DFT results

PBEsol run on CsGaP (Immm, no. 71), Si-on-P substitution, substitution level 1/10 finished: substitution energy = 1.59 eV
HSE06 run on MgZrGa2 (P4/mmm, no. 123), neutral Mg antisite on the Ga site, 32-atom supercell, referenced to the pure elements (remark: doubtful: it includes the strain energy of another functional's geometry) finished: defect formation energy = 0.74 eV
HSE06 run on KHBr2 (I4/mcm) finished: lattice constant a = 7.420 Å, lattice constant c = 8.395 Å
r²SCAN run on Li2RuSnO6(100) (Pnn2, no. 34), slab thickness = 7.4 Å finished: density of states within about 0.2 eV of the Fermi level = 0.135 states/eV per atom, spin polarisation near the Fermi level = -95.96 %, largest spin moment on one atom = 1.772 μB
r²SCAN run on TiMo2SiC4(11-20) (P3m1, no. 156), slab thickness = 6.6 Å finished: surface energy = 1.93 J/m2
PET-OMat-S (machine-learned potential) run on BeZnTe2 (Pmc21), neutral Kr interstitial, 32-atom cell, from the pure elements finished: defect formation energy = 3.64 eV
PET-OMat-S (machine-learned potential) run on HfTi3Mn2 (P4/mmm, no. 123) finished: shear modulus (Hill average) = 36.58 GPa, Young's modulus (Hill average) = 99.93 GPa, elastic constant C11 = 231.1 GPa, elastic constant C12 = 83.32 GPa, elastic constant C13 = 83.36 GPa, elastic constant C33 = 168.9 GPa
LDA (VWN) run on Ag4TeSe2S3 (C2/m, no. 12) (remark: doubtful: it includes the strain energy of another functional's geometry) finished: energy of mixing from Ag4TeSe5 and Ag4TeS5 in the I4/m structure = 3.673 meV/atom
r²SCAN run on Ta2NbCo9 (R-3m, no. 166) (remark: without LO-TO splitting) finished: top optical phonon = 298 cm-1
PBEsol run on GdVO4(001) (I41/a, no. 88), slab thickness = 8.5 Å finished: largest spin moment on one atom = 6.878 μB
r²SCAN run on D88 Ti5Si3, Ru-on-Ti substitution (15-fold site), substitution level 1/20 finished: lattice constant a = 7.438 Å, lattice constant c = 5.100 Å, mean distance from the doped site to its 15 nearest neighbours = 2.962 Å, change in volume per atom = -0.971 %
TM run on Sr2H3B5O11 (C2, no. 5), N-on-O substitution (site 6 of 6), substitution level 1/22 finished: net spin moment of the cell = 1 μB, largest spin moment on one atom = 0.519 μB
HISS run on Sr5Ca (P-62m, no. 189) finished: density of states within about 0.4 eV of the Fermi level = 1.174 states/eV per atom, shear modulus (Hill average) = 6.43 GPa, Young's modulus (Hill average) = 16.41 GPa, elastic constant C11 = 21.08 GPa, elastic constant C12 = 9.78 GPa, elastic constant C13 = 4.48 GPa
r2SCAN+D3(BJ)-ATM run on NbCu2 (P6/mmm, no. 191) finished: energy of formation = -0.01 eV/atom
SevenNet-0 (machine-learned potential) run on Hf5ZrMnZn5 (Imm2, no. 44) finished: volume = 17.8 Å³/atom
r²SCAN run on Sc4NiPt3Pd4Zn2Cd2 (Fmm2, no. 42) finished: energy of formation = -0.80 eV/atom
PBEsol run on ScAuIn (P63/mmc, no. 194) finished: volume = 19.7 Å³/atom
r²SCAN run on ScCuOS (R-3m) finished: volume = 13.6 Å³/atom
r²SCAN run on CdZn4S2Se3(11-20) (R3m, no. 160), slab thickness = 4.0 Å finished: electron affinity = 3.32 eV
r²SCAN run on Mg4Y3Cu2(100) (C2/m, no. 12), slab thickness = 7.7 Å (remark: doubtful) finished: density of states within about 0.2 eV of the Fermi level = 0.825 states/eV per atom
PBEsol run on AgInSeTe (Cc), (010) surface, 8.8 Å film finished: ionization energy = 5.34 eV
PBEsol run on Ca3Ni2O6 (I4/mmm, no. 139) finished: net moment = 0.15 μB/atom
SCAN run on purple plague (AuAl2) finished: density of states within about 0.4 eV of the Fermi level = 0.286 states/eV per atom
r2SCAN+D3(BJ) run on Li2HCl (R-3m, no. 166) finished: calculated smallest direct gap = 4.678 eV
HISS run on InGaS2(010) (C2/c, no. 15), slab thickness = 11.9 Å finished: electron affinity = 5.35 eV
HSE06 run on Hg4SiSe6 (Cc, no. 9), neutral Se monovacancy (site 4 of 6), 44-atom host supercell finished: calculated widest gap near the Fermi level = 1.213 eV, calculated gap between filled and empty levels = 1.213 eV
optB88-vdW run on CaPd2GaGe (P4/nmm) finished: density of states within about 0.4 eV of the Fermi level = 0.528 states/eV per atom
r2SCAN+D3(BJ)-ATM run on CdI2 (R-3m), sheet, 1 layer finished: electron affinity = 3.72 eV
r2SCAN+rVV10 run on Pd2AsSe(001) (P21/c, no. 14), slab thickness = 8.5 Å (remark: doubtful: it includes the strain energy of another functional's geometry) finished: surface energy = 1.07 J/m2
HSE06 run on wolframite InTaO4, Cu-on-Ta substitution, substitution level 1/4 finished: lattice constant a = 4.803 Å, lattice constant b = 5.728 Å, lattice constant c = 5.130 Å, mean distance from the doped site to its 6 nearest neighbours = 1.898 Å, change in volume per atom = -2.596 %
SevenNet-l3i5 (machine-learned potential) run on ScTeSe4 (C2/m) (remark: doubtful: it includes the strain energy of another functional's geometry) finished: energy of formation = -0.63 eV/atom
PET-OMat-S (machine-learned potential) run on Hf3Cu (P4/mmm, no. 123) finished: energy of formation = -0.10 eV/atom